Calculated properties

According to SevenNet-0 (machine-learned potential), Pb₃PtSe₂Te₂ [Pm] has a volume per atom of 30.8 A^3/atom.

According to PBE+D3(BJ), GeSSe₃Sn [P3m1] (ε_biax = -1.6% in the (0001) plane) has a volume per atom of 22.8 A^3/atom.